Task: estimate the RPBE on rescaled rev-vdW-DF2 geometries result for H_Si in the outermost plane of the mixed Si/Ti-terminated C54-TiSi2(131) surface (axes a < b < c, H sits at the side of the vacancy, whose formation is included) (remark: the same calculation in rev-vdW-DF2 missed its lab check on pure metals).
Answer: substitutional formation energy of H on the Si site relative to ½ H2(g) and bulk Si 0.40 eV and E_seg (vs. equivalent site 4.6 Å deep, negative when this site is preferred) -1.80 eV

Q: What does rev-vdW-DF2 give for a single Zr-for-Si substitution in the terminating Si plane of IrSi(011) (cell edges b₀ < a₀ < c₀) (remark: this method missed its lab check on pure metals)?
A: The reaction energy ΔE for host + Zr(s) → Zr-substituted host + Si(s) is -0.15 eV.

Q: What does RPBE on rescaled rev-vdW-DF2 geometries give for one Ag atom replacing one Al atom 2.9 Å under the Al-terminated (100) face of NiAl (remark: the same calculation in rev-vdW-DF2 missed its lab check on pure metals; the clean slab may be magnetic)?
A: The reaction energy ΔE for host + Ag(s) → Ag-substituted host + Al(s) is 1.32 eV.

Task: estimate the RPBE on rescaled rev-vdW-DF2 geometries result for S in place of one N atom 2.1 Å below the TiN(100) surface (remark: the same calculation in rev-vdW-DF2 missed its lab check on pure metals).
Answer: substitution energy (S taken from gaseous H2S minus H2, N returned to gaseous NH3 minus 3/2 H2) 2.74 eV and E_seg (vs. equivalent site 4.3 Å deep, negative when this site is preferred) 0.29 eV

Q: What does r²SCAN+rVV10 on rescaled rev-vdW-DF2 geometries give for ε-TaN(10-11), N-terminated, with one N at 0.8 Å depth replaced by Pt (optimized geometry has Pt off its nominal site) (remark: the same calculation in rev-vdW-DF2 missed its lab check on pure metals)?
A: The E_sub(Pt_N), references solid Pt and gaseous NH3 − 3/2 H2 is 1.17 eV and the E_seg (vs. equivalent site 4.8 Å deep, negative when this site is preferred) is -5.97 eV.

Q: What does PBEsol on r²SCAN geometries give for substitutional Be on the Ni site in amorphous Ni50Zr50 (site average) (remark: not checked against measurements; a learned potential made the glass; only 2 sites gave a value)?
A: The energy of substitution with Be and Ni chemical potentials taken from the bulk elements is 0.93 eV.

Task: estimate the RPBE on rescaled rev-vdW-DF2 geometries result for the Sb_Mo defect 3.0 Å below the Mo(100) surface (remark: the same calculation in rev-vdW-DF2 missed its lab check on pure metals).
Answer: E_subst for Sb replacing Mo, with μ(Sb) = E(SbH3, gas) − (3/2)E(H2, gas) and μ(Mo) = E(solid Mo) per atom -0.27 eV and E_seg (vs. equivalent site 4.6 Å deep, negative when this site is preferred) -0.47 eV

Task: estimate the rev-vdW-DF2 result for gallium replacing one host atom in the outermost plane of the ruthenium (10-11) surface (remark: this method missed its lab check on pure metals).
Answer: E_subst for Ga replacing Ru, with μ(Ga) = E(GaH3, gas) − (3/2)E(H2, gas) and μ(Ru) = E(solid Ru) per atom -3.12 eV and E_seg (vs. equivalent site 4.4 Å deep, negative when this site is preferred) -1.62 eV